Simulation summary

At the HSE06 level, Se substituting for N in wurtzite AlN (P63mc) (1 in 24) shows a computed widest band gap in the vicinity of the Fermi level of 4.941 eV and a computed occupied-unoccupied gap of 0.000 eV. When undoped AlN (P63mc) is measured, the band gap is 6.02 eV (298 K, direct).
At the r2SCAN level, Ti₂Zr₂N₃ (C2/m, monoclinic) shows a cell parameter a of 10.71 Å, a b of 3.158 Å, a c of 5.309 Å, a crystal density of 6.168 g/cc, a mean nearest-neighbour distance of 2.122 Å and an angle β between the conventional lattice vectors a and c of 106.2 °.
At the PET-OMat-S (machine-learned potential) level, the (101) surface of Y3ScAg2 (P4/mmm) (6.8 Å film) shows a surface energy per unit area of 0.93 J/m².
At the HSE06 level, Pd₃Ir₂(101̄1) surface (R3̄m, rhombohedral) (7.1 Å film) (remark: doubtful: it includes the strain energy of another functional's geometry) shows a surface energy per unit area of 2.07 J/m².